Computed values

DFT-PBEsol predicts that polar orthorhombic (Pca21) HfO2 with Y on 12.5% of the cation sites and compensating vacancies on 3.12% of the O sites (clamped to the polar phase's (111) plane at +2% biaxial strain, in its own lowest orientation, one quasi-random Hf28Y4O62 cell) (remark: not checked against measurements) has a calculated VBM–CBM gap (counting any defect levels) of 3.82 eV. DFT (LDA) predicts that antipolar orthorhombic (Pbca) HfO2 co-doped with 6.25 cat.% Ba and 6.25 cat.% W (unstressed, disorder represented by a single Hf28Ba2W2O64 quasirandom cell) (remark: not checked against measurements) has a calculated VBM–CBM gap (counting any defect levels) of 1.96 eV. HSE06 on r2SCAN+rVV10 geometries predicts that Be-doped polar orthorhombic Hf0.5Zr0.5O2 (Pca2₁) with Be on 3.12% of cation sites and charge-compensating vacancies on 1.56% of O sites ((111) epitaxial film, biaxial strain of +2%, alloy modelled by one Zr16Hf15BeO63 SQS, spatially uniform switching by oxygen transit through the metal planes, via Pbcm) has a calculated VBM–CBM gap (at the transition state) of 5.08 eV. HSE06 on r2SCAN+rVV10 geometries gives a bilayer of α-In2Se3-type In2S3 (fourfold side up) on α-In2Se3-type In2S3 (fourfold side down) in AbBcA BaCcB stacking (at +4% biaxial strain, sites lettered from the bottom, anions in capitals) (remark: not checked against measurements) a calculated VBM–CBM gap of 1.38 eV. HSE06 on r2SCAN+rVV10 geometries gives polar orthorhombic (Pca21) ZrO2 with Nd on 6.25% of the cation sites and compensating vacancies on 1.56% of the O sites ((111) film at -2% biaxial strain, one quasi-random Zr30Nd2O63 cell, uniform polarization reversal with the polar and spacer layers swapping roles) (remark: 4f levels left out) a calculated VBM–CBM gap (at the transition state) of 4.95 eV. HSE06 on r2SCAN+rVV10 geometries predicts that anatase-structured TiO2–ZrO2 ordered as a (001) superlattice (C2/c phase, 2/1 cation-layer periodicity, no external stress) (remark: not checked against measurements) has a calculated VBM–CBM gap of 3.96 eV. HSE06 on r2SCAN+rVV10 geometries predicts that the antipolar o-phase of Hf0.5Zr0.5O2 with space group P 2_1/b 2_1/c 2_1/a (Pbca) (Hf16Zr16O64 SQS supercell, one configuration, matched to the polar phase's (011) plane at -2% biaxial strain, own lowest-energy orientation) (remark: not checked against measurements) has a calculated VBM–CBM gap of 5.71 eV. HSE06 on r2SCAN+rVV10 geometries predicts that α-PbO2-type TiO2 with 4 Zn for Ti and 8 Sb for Ti in 12 formula units (lowest arrangement found, stress-free, space group P-1) (remark: not checked against measurements; the α-PbO2-type cell's phonons weren't tested) has a calculated VBM–CBM gap of 2.38 eV. HSE06 on r2SCAN+rVV10 geometries gives layered h-Al0.75Sc0.25N (constrained flat) doped with 8.33 cat.% Si and with C on 8.33% of the anion sites (unstressed, disorder represented by a single Al32Sc12Si4C4N44 quasirandom cell) (remark: this method missed its lab check) a calculated VBM–CBM gap (counting any defect levels) of 2.54 eV. HSE06 on r2SCAN+rVV10 geometries predicts that Tb-doped polar orthorhombic HfO2 (Pca2₁) with Tb on 6.25% of cation sites and charge-compensating vacancies on 1.56% of O sites (all stresses relaxed to zero, one SQS model Hf30Tb2O63, homogeneous (not domain-wall) switching with polar and spacer layers swapped) (remark: another path to the same state is lower; 4f levels left out) has a calculated VBM–CBM gap (at the transition state) of 5.10 eV. HSE06 on r2SCAN+rVV10 geometries gives polar orthorhombic ZrO2 (S.G. 29, Pca21), 1.56% O site vacancies, uncompensated (biaxially strained (-2%) (111) film, Zr32O63 cell, single-domain reversal with O anions crossing the cation planes, through the Pbcm structure) a calculated VBM–CBM gap (at the transition state) of 2.62 eV. HSE06 on r2SCAN+rVV10 geometries gives antipolar orthorhombic (Pbca) HfO2 with Y on 6.25% of the cation sites and Nb on 6.25% of the cation sites (clamped to the polar phase's (001) plane at -2% biaxial strain, in its own lowest orientation, one quasi-random Hf28Y2Nb2O64 cell) (remark: not checked against measurements) a calculated VBM–CBM gap (counting any defect levels) of 4.68 eV. DFT-r2SCAN predicts that NaCl-type GaN with 8.33% Li and 8.33% Ta substitution on the cation sublattice (unstressed, disorder represented by a single Ga40Li4Ta4N48 quasirandom cell) (remark: the same calculation in HSE06 missed its lab check) has a calculated VBM–CBM gap (counting any defect levels) of 2.02 eV. DFT-PBEsol gives indium-doped wurtzite Zn0.67Mg0.33O (4.17% of the cation sites) with 2.08% compensating cation vacancies (unstressed, disorder represented by a single Zn29Mg16In2O48 quasirandom cell) (remark: the same calculation in HSE06 missed its lab check) a calculated VBM–CBM gap (counting any defect levels) of 1.10 eV. HSE06 on r2SCAN+rVV10 geometries gives polar orthorhombic (Pca21) ZrO2 with Y on 12.5% of the cation sites and compensating vacancies on 3.12% of the O sites (clamped to the polar phase's (001) plane at 0% biaxial strain, in its own lowest orientation, one quasi-random Zr28Y4O62 cell) (remark: not checked against measurements) a calculated VBM–CBM gap (counting any defect levels) of 4.96 eV. HSE06 on r2SCAN+rVV10 geometries gives Ba-doped polar orthorhombic Hf0.5Zr0.5O2 (Pca2₁) with Ba on 3.12% of cation sites and charge-compensating vacancies on 1.56% of O sites ((111) film, εxx = εyy = -1%, single SQS cell (Zr16Hf15BaO63), lowest unconstrained switching pathway found, 32 f.u. switched) a calculated VBM–CBM gap (at the transition state) of 5.40 eV. HSE06 on r2SCAN+rVV10 geometries predicts that antipolar orthorhombic (Pbca) ZrO2 co-doped with 6.25 cat.% Sr and 6.25 cat.% Mo (unstressed, disorder represented by a single Zr28Sr2Mo2O64 quasirandom cell) (remark: not checked against measurements) has a calculated VBM–CBM gap (counting any defect levels) of 3.10 eV. HSE06 on r2SCAN+rVV10 geometries predicts that calcium- and hafnium-codoped wurtzite GaN, with 8.33% and 8.33% of cation sites occupied, respectively ((0001) film, εxx = εyy = 0%, single SQS cell (Ga40Ca4Hf4N48), lowest unconstrained switching pathway found, 48 f.u. switched) has a calculated VBM–CBM gap (at the transition state) of 2.86 eV. DFT-PBEsol predicts that rock salt Zn0.67Mg0.33O with La on 4.17% of the cation sites and compensating vacancies on 2.08% of the cation sites (stress-free, one quasi-random Zn29Mg16La2O48 cell) (remark: the same calculation in HSE06 missed its lab check) has a calculated VBM–CBM gap (counting any defect levels) of 1.69 eV. HSE06 on r2SCAN+rVV10 geometries predicts that layered hexagonal (held flat) ZnO with Ca on 25% of the cation sites (clamped to the wurtzite phase's (0001) plane at -3% biaxial strain, one quasi-random Zn36Ca12O48 cell) (remark: this method missed its lab check) has a calculated VBM–CBM gap (counting any defect levels) of 2.95 eV. HSE06 on r2SCAN+rVV10 geometries gives scandium-doped tetragonal Hf0.75Zr0.25O2 (space group P42/nmc) with Sc on 6.25% of its cation sites and compensating vacancies on 1.56% of its O sites (unstressed, disorder represented by a single Hf23Zr7Sc2O63 quasirandom cell) (remark: not checked against measurements) a calculated VBM–CBM gap (counting any defect levels) of 5.81 eV. HSE06 on r2SCAN+rVV10 geometries predicts that polar orthorhombic (Pca21) HfO2 with Ti on 6.25% of the cation sites ((001) film at 0% biaxial strain, one quasi-random Hf30Ti2O64 cell, lowest unconstrained path found for polarization reversal in 32 formula units) has a calculated VBM–CBM gap (at the transition state) of 4.68 eV. DFT (LDA) gives Gd-doped polar orthorhombic Hf0.75Zr0.25O2 (Pca2₁) with Gd on 6.25% of cation sites and charge-compensating vacancies on 1.56% of O sites (unstressed, disorder represented by a single Hf23Zr7Gd2O63 quasirandom cell) (remark: not checked against measurements; 4f levels left out) a calculated VBM–CBM gap (counting any defect levels) of 3.38 eV. HSE06 on r2SCAN+rVV10 geometries predicts that polar o-HfO2 co-doped on the cation sublattice with Sr (3.12%) and Ta (6.25%) (all stresses relaxed to zero, one SQS model Hf29Ta2SrO64, homogeneous (not domain-wall) switching with polar and spacer layers swapped) (remark: another path to the same state is lower) has a calculated VBM–CBM gap (at the transition state) of 5.77 eV. HSE06 on r2SCAN+rVV10 geometries gives wurtzite AlN with Ca on 16.7% of the cation sites and Si on 16.7% of the cation sites ((0001) film at 0% biaxial strain, one quasi-random Al32Ca8Si8N48 cell, uniform polarization reversal through the layered hexagonal structure) a calculated VBM–CBM gap (at the transition state) of 3.73 eV. HSE06 on r2SCAN+rVV10 geometries predicts that a CuInP2S6-type monolayer of CuYP2S6 (relaxed from a polar start, dipole pointing up) (remark: not checked against measurements; another form is lower than the polar one) has a calculated VBM–CBM gap of 3.16 eV. HSE06 on r2SCAN+rVV10 geometries gives polar orthorhombic (Pca21) Hf0.5Zr0.5O2 with Sr on 6.25% of the cation sites and Nb on 12.5% of the cation sites (stress-free, one quasi-random Hf13Zr13Nb4Sr2O64 cell, uniform polarization reversal through the tetragonal structure) a calculated VBM–CBM gap (at the transition state) of 4.54 eV. HSE06 on r2SCAN+rVV10 geometries gives (C, O)-codoped wurtzite AlN (4.17% and 4.17% of anion sites, respectively) (stress-free conditions, Al48C2N44O2 computational cell, concerted polarization reversal of the whole cell via the layered hexagonal geometry) a calculated VBM–CBM gap (at the transition state) of 4.51 eV. DFT-PBEsol predicts that monoclinic (P21/c) Hf0.5Zr0.5O2 with N on 3.12% of the anion sites and F on 3.12% of the anion sites (stress-free, one quasi-random Hf16Zr16O60N2F2 cell) (remark: not checked against measurements) has a calculated VBM–CBM gap (counting any defect levels) of 3.59 eV. HSE06 on r2SCAN+rVV10 geometries predicts that ZrO2:Al,W (6.25 and 3.12 cat%, respectively) in the monoclinic P21/c phase (unstressed, disorder represented by a single Zr29Al2WO64 quasirandom cell) (remark: not checked against measurements) has a calculated VBM–CBM gap (counting any defect levels) of 3.92 eV. HSE06 on r2SCAN+rVV10 geometries predicts that magnesium- and zirconium-codoped wurtzite GaN, with 16.7% and 16.7% of cation sites occupied, respectively ((0001) film, εxx = εyy = 0%, single SQS cell (Ga32Mg8Zr8N48), lowest unconstrained switching pathway found, 48 f.u. switched) has a calculated VBM–CBM gap (at the transition state) of 2.66 eV. HSE06 on r2SCAN+rVV10 geometries predicts that zinc-blende-type Zn0.67Mg0.33O alloyed with Ce, with cation-site fractions of 2.08% Ce and 2.08% compensating vacancies (unstressed, disorder represented by a single Zn30Mg16CeO48 quasirandom cell) (remark: this method missed its lab check) has a calculated VBM–CBM gap (counting any defect levels) of 2.96 eV.